Formula; Symmetry; Case; Method; Remark; CBM depth below vacuum [eV]
AlGaNP; P3m1; (11-20) surface plane, 8.6 Å thin film; WC; -; 3.9
SiSn; P6_3/mmc; (0001) surface plane, d_slab = 20.7 Å, hydrogen termination; HSE06@PBE; -; 3.8
ZnCd2MgS4; Cm; (010) surface plane, 4.0 Å thin film; GGA-PBEsol; -; 3.6
Sc2InGaO6; P-3m1; (10-10) surface, 5.8 Å film; GGA-PBEsol; -; 4.6
GeSi3; Cmcm; (110) surface, 19.0 Å film, hydrogen-capped; GGA-PBE; -; 3.9
3R-WS2; R3m; free-standing 2D crystal, number of layers: 2; PBE+D3(BJ); doubtful; 3.8
Zn3Mg3SSe5; Cm; (010) surface plane, 6.2 Å thin film; GGA-PBE; -; 3.6
Zn2Mg2S3Se; P3m1; (11-20) surface plane, 3.9 Å thin film; r²SCANh; -; 2.7